gamma′-Fe4C [Pm-3m, No. 221], ISPIN = 1 by DFT-r2SCAN (remark: doubtful: it includes the strain energy of another functional's geometry) => relative energy vs. the run started from ferromagnetic order 846.2 meV per Fe atom
tetragonal FeYAsS [P4/nmm, No. 129], ISPIN = 1 by PW91 (remark: doubtful: it includes the strain energy of another functional's geometry) => relative energy vs. the run started from ferromagnetic order 9.05 meV per Fe atom
FeSb [P63/mmc], no spin by DFT-r2SCAN (remark: doubtful: it includes the strain energy of another functional's geometry) => relative energy vs. the run started from ferromagnetic order 385.5 meV per Fe atom